Simulation summary

r2SCAN+rVV10 predicts that CuZn(110) on SiO2(0001) (quartz structure) has a spacing of 3.17 Å.
r2SCAN+rVV10 predicts that tin (100) in contact with thorium dioxide (111) has a spacing of 2.62 Å.